Within r2SCAN, Hf10PdPt in C2/m (on the lattice of Ti10PdPt) is found to have a mean distance to the nearest neighbour of 2.716 Å and a mean distance from the Hf site to its 14 nearest neighbours of 2.965 Å.

Within HSE06, Rb4ZnCdGeSn in Cm, monoclinic (on the lattice of Rb4ZnCdPbSn) is found to have a mean distance to the nearest neighbour of 3.205 Å and a mean distance from the Ge site to its 2 nearest neighbours of 2.539 Å.

Within r2SCAN, YPdHg in P-62m, hexagonal (on the lattice of YPdTl) is found to have a mean distance to the nearest neighbour of 2.919 Å and a mean distance from the Hg site to its 4 nearest neighbours of 2.850 Å.

Within r2SCAN, TiMoN2 in P6_3/mmc, hexagonal (+0.75% shear strain between [1-100] and [0001]) is found to have a mean distance to the nearest neighbour of 2.150 Å, a shortest distance from N to its first shell of neighbours of 2.146 Å and a longest distance from N to its first shell of neighbours of 2.174 Å.